Be2Zn3S4Se [I-4m2, tetragonal] by PET-MAD-S 1.6 (machine-learned potential) → cell volume per atom 18.0 A^3/atom
BaAu2SiTe3Se [P1] by hybrid DFT (HSE06) → cell volume per atom 32.8 A^3/atom